Computed values

cyclo[C(CH$_2$CH$_3$)CH$_2$CH$_2$CH$_2$CH]* on Ir(211) by detailed balance with unit sticking on optB88-vdW//rev-vdW-DF2 (remark: the same calculation in rev-vdW-DF2 missed its lab check on binding energies) -> log10 of the desorption rate constant in s⁻¹ at 200 °C -6.5, log10 of the desorption rate constant in s⁻¹ at 300 °C -2.2, log10 of the desorption rate constant in s⁻¹ at 400 °C 0.8
a-TiO$_2$ with an OH site density of 4.1 sites/nm², reaction O-H* + Ru(tmm)(CO)3 → O-Ru(CO)3(tmm·H)* (Ru(tmm)(CO)3 = tricarbonyl(trimethylenemethane)ruthenium) at a full inhibitor layer of acetylacetone (enol) (bound by Hacac + OH* → C5H7O2* + H2O; 2.0 per nm²), 1.46 nm² supercell, gas pressure 10 Pa by transition-state theory on HSE06-D3(BJ)//r²SCAN+rVV10 (remark: not checked against measurements; from a constrained structure, not a true saddle; one patch of a glass that a learned potential made; the product can fall back, so it assumes a further step that takes 1 s; with estimated vibrations) -> log10 of the site-normalized net reaction rate in s⁻¹ at 150 °C, with competing channels neglected -11.7, log10 of the site-normalized net reaction rate in s⁻¹ at 250 °C, with competing channels neglected -12.2, log10 of the site-normalized net reaction rate in s⁻¹ at 350 °C, with competing channels neglected -12.4
rock salt AlN with Sc on 25% of the cation sites, stress-free, one quasi-random Al36Sc12N48 cell by DFT-LDA (remark: the same calculation in r2SCAN+rVV10 missed its lab check) -> energy above the wurtzite phase -2.6 meV per formula unit
amorphous InGaZnO$_4$ (a-InGaZnO$_4$), O atom (neighbours Ga at 1.87 Å (which has 4 O), Zn at 1.94 Å (5 O), Zn at 2.07 Å (4 O)), sample 5, generated by quenching, no defect introduced by HSE06 ΔSCF on r²SCAN geometries (remark: not checked against measurements; a learned potential made the glass) -> core-electron binding energy shift ΔCEBE of O 1s from the O mean in the defect-free film -0.78 eV
*CF$_3$C(O)CC(CF$_3$)O → *CF$_2$C(O)CC(CF$_3$)O + *F over Cu(111) by rev-vdW-DF2 (remark: not checked against measurements) -> energy of reaction with all species adsorbed separately 0.59 eV
MFM capacitor at V = 0 (film: Pca21 Hf$_{0.5}$Zr$_{0.5}$O$_2$ (001), both electrodes: TiN (111) with Ti termination), 8 cation planes thick, ordered alloy, rock-salt TiN strained to fit the film, abrupt single-domain model, polarization counted from cubic fluorite, with 1/2 F added for each outermost cation at its top interface by LDA on r²SCAN+rVV10 geometries (remark: not checked against measurements; sensitive to spin; such voltages were far off in lab checks, mostly with the wrong sign) -> built-in potential difference at zero D field (electron SBH, top minus bottom) -0.08 V
AlHf (Cmcm), native Al interstitial (Al$_\text{i}$), most stable open-site configuration found, dumbbells excluded by r²SCAN + dilute-defect thermodynamics with r²SCAN vibrations (remark: not checked against measurements) -> log₁₀ of the thermal-equilibrium defect concentration per lattice site at 400 °C at exact stoichiometry -23.4, log10 of the equilibrium defect concentration per lattice site at 400 °C with 0.2 at.% excess Al -19.9, log10 of the equilibrium defect concentration per lattice site at 400 °C with 0.2 at.% excess Hf -26.8
MoF6 adsorbed on Mo/Si-terminated tetragonal MoSi2(110) by r²SCAN+rVV10//rev-vdW-DF2 (remark: the same calculation in rev-vdW-DF2 missed its lab check on binding energies) -> Gibbs adsorption energy within the harmonic approximation at 200 °C and 10 Pa -1.41 eV, Gibbs adsorption energy within the harmonic approximation at 300 °C and 10 Pa -1.18 eV, Gibbs adsorption energy within the harmonic approximation at 400 °C and 10 Pa -0.95 eV